Calculated properties

According to GGA-PBEsol, interstitial B at the Σ3 (112)[1-10] symmetric tilt grain boundary in fluorite CoSi2 (0.96 solutes per nm² of boundary) (remark: not checked against measurements) has a segregation energy from the same sort of site in bulk CoSi2 (negative if bound) (most stable site) of -1.51 eV.